Computed values

- Si, Ge-vacancy pair (GeSi–VSi), charge -1, spin 3/2, about C3v symmetry, nucleus: Si with 4 Si at 2.36 to 2.37 Å, 2.37 Å from the atom with the most spin, mean of 3 alike: PBEsol on HSE06 geometries (remark: the ground state is unsure; rough, as it's sensitive to the k-mesh; the isotropic part lacks core polarization) isotropic HFCC of ²⁹Si -3.43 MHz, anisotropic HF interaction constant b for ²⁹Si (defined by A∥ = a + 2b) -1.34 MHz